First-principles data

InCd₂LiTe₄ (I4̄2m)
functional: PET-OMAD-S (machine-learned potential)
lowest optical phonon at the zone centre (negative if imaginary): 38.37 cm⁻¹

CuBa₂LiO₄ (P4/mmm)
functional: vdW-DF2
lowest optical phonon at the zone centre (negative if imaginary): 63.08 cm⁻¹

C₄Cl₃CoO₄Ge (R3), pressurized to 1 GPa
functional: rVV10
lowest optical phonon at the zone centre (negative if imaginary): 68.49 cm⁻¹

Al₂GaAu₂ (Cmc2₁)
functional: DFT-r2SCAN
lowest optical phonon at the zone centre (negative if imaginary): -33.10 cm⁻¹

LuSmSi (I4/mmm)
functional: SevenNet-l3i5 (machine-learned potential)
lowest optical phonon at the zone centre (negative if imaginary): 60.53 cm⁻¹

SnMgPb₂S₄ (R3̄m)
functional: PET-OMAD-S (machine-learned potential)
lowest optical phonon at the zone centre (negative if imaginary): 40.57 cm⁻¹

HfCdMg2 (P4/mmm)
functional: PET-MAD-S 1.6 (machine-learned potential)
lowest optical phonon at the zone centre (negative if imaginary): 98.95 cm⁻¹

GaPdHf (P6̄2m)
functional: MACE-MPA-0 (machine-learned potential)
remark: doubtful: it relaxed to a cell whose proportions differ from the given one's by over 8%
lowest optical phonon at the zone centre (negative if imaginary): 82.84 cm⁻¹